Calculated properties

compound	symmetry	theory	result
lithium zirconium nitride (Li2ZrN2)	P-3m1	LDA	electron effective mass 0.69 electron masses
In2AlNP2	Imm2	SevenNet-l3i5 (machine-learned potential)	elastic Debye temperature 313.3 K